r2SCAN run on LaScZn₂ (P4/mmm), v_{Sc} (q = 0) center, simulation box of 32 atoms finished: electronic DOS in a window of about ±0.4 eV centered on the Fermi energy = 0.873 states/eV per atom
LDA run on TiCu₃S₄ (I4̄2m), v_{S} (q = 0) center, simulation box of 32 atoms finished: electronic DOS in a window of about ±0.4 eV centered on the Fermi energy = 0.577 states/eV per atom
GAM run on TiNiZnIn (F4̄3m), v_{Ni} (q = 0) center, simulation box of 32 atoms finished: electronic DOS in a window of about ±0.4 eV centered on the Fermi energy = 0.635 states/eV per atom
r2SCAN run on Mo₃InS₃ (P6₃/m), (0001) surface plane, film 6.6 angstroms in thickness finished: average nearest-neighbor distance = 2.525 Å, height difference between the highest and lowest nuclei in the film = 4.493 Å, minimum interatomic distance = 2.423 Å